Simulation summary

| crystal | symmetry | system | theory | remark | result | observed |
|---|---|---|---|---|---|---|
| L-FMg₂N | - | - | r²SCAN | - | calculated bandgap energy 2.9 eV | - |
| CaCu6As2 | P4/mmm | - | SevenNet-0 (machine-learned potential) | - | average volume per atom 16 Å3/atom | - |
| BCo₂Fe | Pnma | (100) plane strained biaxially by +0.5% | GGA-PBEsol | - | net spin moment 1.1 μB/atom | - |
| CuO₆SrTe | P-31c | - | r²SCAN | - | calculated bandgap energy 0.0 eV | - |
| C₅H₅F₃Zr | P2₁/m | at 1.5 GPa | HSE06+D3 | - | calculated direct band gap 5.623 eV | - |
| Ag₆Pd | R-3 | - | EAM (force field) | without LO-TO splitting | maximum zone-center phonon frequency (no LO-TO splitting) 169 cm⁻¹ | - |
| AlAsGaP | P3m1 | (0001) plane strained biaxially by +1.5% | PBEsol+D3(BJ) | - | average volume per atom 22 Å3/atom | - |
| L12 FePd3 | Pm-3m | at 7.5 GPa | GGA-PBEsol | - | density of states within about 0.2 eV of the Fermi energy 0.899 states/eV per atom; spin polarization near the Fermi level -52.02 %; highest spin moment of any atom 3.284 μ_B | FePd3 (Pm-3m) at ambient pressure: ordered moment = 3 μB (for Fe, atomically ordered, neutron diffraction) |